| Formula | System | Functional | Remark | Result |
|---|---|---|---|---|
| the gas-phase reaction [Ti(NCO)4]2 → 2 Ti(NCO)4 | - | a collision-limit estimate on r²SCAN-D4//PBE0-D3(BJ) | not checked against measurements; at the collision or kT/h limit | log10 of the upper limit to the high-pressure-limit rate constant (s⁻¹) at 200 °C 13.0; log10 of the upper limit to the high-pressure-limit rate constant (s⁻¹) at 300 °C 13.1 |
| gas-phase reaction Cu(acac)(OH2) → Cu(acac) + H2O | acac: acetylacetonato | a collision-limit estimate on PBE0-D3(BJ) | not checked against measurements | log10 of the upper limit to the high-pressure-limit rate constant (s⁻¹) at 200 °C 9.4; log10 of the upper limit to the high-pressure-limit rate constant (s⁻¹) at 300 °C 10.6; log10 of the upper limit to the high-pressure-limit rate constant (s⁻¹) at 400 °C 11.4 |
| gas-phase reaction ZnMe2(NH2Me) → ZnMe2 + MeNH2 | - | a collision-limit estimate on r²SCAN-D4//PBE0-D3(BJ) | not checked against measurements | log10 of the upper limit to the high-pressure-limit rate constant (s⁻¹) at 200 °C 12.9 |
| gas-phase reaction SiF3(dmp) → SiF3 + dmp | dmp: 3-dimethylaminopropyl | a collision-limit estimate on r²SCAN-D4//PBE0-D3(BJ) | not checked against measurements | log10 of the upper limit to the high-pressure-limit rate constant (s⁻¹) at 200 °C -22.7; log10 of the upper limit to the high-pressure-limit rate constant (s⁻¹) at 300 °C -15.1; log10 of the upper limit to the high-pressure-limit rate constant (s⁻¹) at 400 °C -9.7 |